DFT results

Calculations on SrHfSi₂O₇ (C2) with DFT (r2SCAN) yield an elastic modulus c11 of 297 GPa, an elastic modulus c12 of 88.1 GPa, an elastic modulus c13 of 106 GPa, an elastic modulus c22 of 196 GPa, an elastic modulus c23 of 124 GPa and an elastic modulus c33 of 222 GPa.
Calculations on Al₂VO(BO₃)₂ (R32) with r2SCAN+U and HSE06 yield an elastic modulus c11 of 230 GPa, an elastic modulus c12 of 75.9 GPa, an elastic modulus c13 of 64.8 GPa, an elastic modulus c33 of 203 GPa, an elastic modulus c44 of 22.9 GPa and an elastic modulus c14 of 9.9 GPa.
Calculations on InAl3(BO3)4 (R32) with DFT (r2SCAN) yield an elastic modulus c11 of 469 GPa, an elastic modulus c12 of 178 GPa, an elastic modulus c13 of 94.0 GPa, an elastic modulus c33 of 291 GPa, an elastic modulus c44 of 77.3 GPa and an elastic modulus c14 of 19.2 GPa.
With DFT (r2SCAN), we obtain for SnSbF₅ (Cc) an elastic modulus c44 of 13.8 GPa, an elastic modulus c55 of 14.8 GPa, an elastic modulus c66 of 5.3 GPa, an elastic modulus c15 of 16.5 GPa, an elastic modulus c25 of -1.5 GPa and an elastic modulus c35 of 8.3 GPa.
With DFT (r2SCAN), we obtain for La₄NS₃Cl₃ (P6₃mc) an elastic modulus c11 of 91.9 GPa, an elastic modulus c12 of 50.8 GPa, an elastic modulus c13 of 35.8 GPa, an elastic modulus c33 of 112 GPa and an elastic modulus c44 of 18.1 GPa.
Calculations on SrCaAl₄O₈ (Imm2) with DFT (r2SCAN) yield an elastic modulus c11 of 166 GPa, an elastic modulus c12 of 54.2 GPa, an elastic modulus c13 of 44.7 GPa, an elastic modulus c22 of 195 GPa, an elastic modulus c23 of 76.1 GPa and an elastic modulus c33 of 169 GPa.
Calculations on monoclinic Cu₂SiS₃ (Cc) with DFT (r2SCAN) yield an elastic modulus c46 of -12.7 GPa.
Calculations on Pd₂OF₃ (Pm) with PBEsol+U yield an elastic modulus c11 of 95.2 GPa, an elastic modulus c12 of 58.9 GPa, an elastic modulus c13 of 76.3 GPa, an elastic modulus c22 of 158 GPa, an elastic modulus c23 of 67.7 GPa and an elastic modulus c33 of 104 GPa.
With r2SCAN+U and HSE06, we obtain for ZnNi₂IrO₆ (R3) an elastic modulus c15 of -12.4 GPa.
With DFT (r2SCAN), we obtain for Hf₂Pd₂GaSb (I-42d) an elastic modulus c11 of 196 GPa, an elastic modulus c12 of 109 GPa, an elastic modulus c13 of 107 GPa, an elastic modulus c33 of 194 GPa, an elastic modulus c44 of 73.8 GPa and an elastic modulus c66 of 73.7 GPa.
Calculations on Ag₃PSe₄ (Pmn2₁) with DFT (r2SCAN) yield an elastic modulus c44 of 12.2 GPa, an elastic modulus c55 of 10.8 GPa and an elastic modulus c66 of 9.2 GPa.
Calculations on MgCr₂Ge₄O₁₂ (C2) with r2SCAN+U and HSE06 yield an elastic modulus c46 of -15.5 GPa.
Calculations on RbGeB₃O₇ (Pna2₁) with DFT (r2SCAN) yield an elastic modulus c44 of 32.9 GPa, an elastic modulus c55 of 10.5 GPa and an elastic modulus c66 of 28.4 GPa.
Calculations on Sr₈PtSi₂O₁₄ (C2) with DFT (r2SCAN) yield an elastic modulus c11 of 175 GPa, an elastic modulus c12 of 65.7 GPa, an elastic modulus c13 of 64.6 GPa, an elastic modulus c22 of 148 GPa, an elastic modulus c23 of 56.3 GPa and an elastic modulus c33 of 141 GPa.
With r2SCAN+rVV10 and r2SCAN, we obtain for Ag2CdSiTe3S (Cm) an elastic modulus c44 of 17.6 GPa, an elastic modulus c55 of 20.3 GPa, an elastic modulus c66 of 9.1 GPa, an elastic modulus c15 of 0.0 GPa, an elastic modulus c25 of 1.4 GPa and an elastic modulus c35 of 0.5 GPa.
With r2SCAN+rVV10 and r2SCAN, we obtain for Na(H₃PO₄)(HSO₄) (P2₁) an elastic modulus c46 of -7.4 GPa.
With r2SCAN+rVV10 and r2SCAN, we obtain for BPS4 (I222) an elastic modulus c11 of 178 GPa, an elastic modulus c12 of -1.7 GPa, an elastic modulus c13 of 6.0 GPa, an elastic modulus c22 of 15.5 GPa, an elastic modulus c23 of 11.7 GPa and an elastic modulus c33 of 15.0 GPa.
Calculations on Cu₂C₅NH₄SCl (Pc) with DFT (r2SCAN) yield an elastic modulus c46 of -4.8 GPa.
Calculations on ordered Mg₀.₅Zn₀.₅Se (Pmn2₁) with r2SCAN+rVV10 and r2SCAN yield an elastic modulus c11 of 94.8 GPa, an elastic modulus c12 of 30.9 GPa, an elastic modulus c13 of 48.3 GPa, an elastic modulus c22 of 94.7 GPa, an elastic modulus c23 of 51.4 GPa and an elastic modulus c33 of 76.1 GPa.
With DFT (r2SCAN), we obtain for CaScAlSiO₆ (C2) an elastic modulus c11 of 203 GPa, an elastic modulus c12 of 87.6 GPa, an elastic modulus c13 of 68.3 GPa, an elastic modulus c22 of 188 GPa, an elastic modulus c23 of 68.3 GPa and an elastic modulus c33 of 276 GPa.
With DFT (r2SCAN), we obtain for 4H-SiC (P63mc) an elastic modulus c11 of 527 GPa, an elastic modulus c12 of 110 GPa, an elastic modulus c13 of 51.3 GPa, an elastic modulus c33 of 576 GPa and an elastic modulus c44 of 172 GPa. In the lab, SiC (P63mc) shows a C11 of 507 GPa (4H, single crystal, Brillouin scattering), a C12 of 95 GPa (hexagonal (4H, 6H), single crystal, one value given for both 4H and 6H), a C13 of 56 GPa (hexagonal (4H, 6H), single crystal, one value given for both 4H and 6H), a C33 of 565 GPa (hexagonal (4H, 6H), single crystal, one value given for both 4H and 6H) and a C44 of 163 GPa (4H, 300 K).
Calculations on CuBS2 (P21) with DFT (r2SCAN) yield an elastic modulus c46 of -7.3 GPa.
Calculations on half-Heusler LiMgAs with DFT (r2SCAN) yield an elastic modulus c11 of 103 GPa, an elastic modulus c12 of 24.4 GPa and an elastic modulus c44 of 42.0 GPa.
With DFT (r2SCAN), we obtain for AgBS₂ (P2₁) an elastic modulus c44 of 22.2 GPa, an elastic modulus c55 of 10.5 GPa, an elastic modulus c66 of 15.3 GPa, an elastic modulus c15 of -2.7 GPa, an elastic modulus c25 of 3.7 GPa and an elastic modulus c35 of 0.4 GPa.
With DFT (r2SCAN), we obtain for YSiBO₅ (P3₁) an elastic modulus c15 of -2.5 GPa.
With PBEsol+U, we obtain for MgNb3O8 (Cm) an elastic modulus c11 of 211 GPa, an elastic modulus c12 of 113 GPa, an elastic modulus c13 of 93.1 GPa, an elastic modulus c22 of 316 GPa, an elastic modulus c23 of 77.3 GPa and an elastic modulus c33 of 290 GPa.
With r2SCAN+rVV10 and r2SCAN, we obtain for ordered Hg₀.₅Zn₀.₅Se (Pna2₁) an elastic modulus c11 of 85.6 GPa, an elastic modulus c12 of 50.1 GPa, an elastic modulus c13 of 39.9 GPa, an elastic modulus c22 of 87.5 GPa, an elastic modulus c23 of 41.5 GPa and an elastic modulus c33 of 106 GPa.
With r2SCAN+rVV10 and r2SCAN, we obtain for MgGaAlTe₄ (I-4) an elastic modulus c16 of 0.6 GPa.
With DFT (r2SCAN), we obtain for phospham (P2₁2₁2₁) an elastic modulus c44 of 78.1 GPa, an elastic modulus c55 of 83.2 GPa and an elastic modulus c66 of 55.5 GPa.
Calculations on SnTaV₃O₁₂ (R3c) with DFT (r2SCAN) yield an elastic modulus c11 of 157 GPa, an elastic modulus c12 of 82.6 GPa, an elastic modulus c13 of 66.9 GPa, an elastic modulus c33 of 61.7 GPa, an elastic modulus c44 of 3.9 GPa and an elastic modulus c14 of -3.4 GPa.
Calculations on FeV3O8 (Cm) with r2SCAN+U and HSE06 yield an elastic modulus c11 of 249 GPa, an elastic modulus c12 of 101 GPa, an elastic modulus c13 of 95.6 GPa, an elastic modulus c22 of 310 GPa, an elastic modulus c23 of 97.7 GPa and an elastic modulus c33 of 259 GPa.
With r2SCAN+U and HSE06, we obtain for Sr₃ZrV₂O₉ (C2) an elastic modulus c11 of 297 GPa, an elastic modulus c12 of 94.9 GPa, an elastic modulus c13 of 100 GPa, an elastic modulus c22 of 298 GPa, an elastic modulus c23 of 103 GPa and an elastic modulus c33 of 291 GPa.